First-principles data

Calculations on Y2BiCu3O6 in C2/m with DFT (LDA) yield a hole mass (harmonic mean over directions) of 1.833 m_e.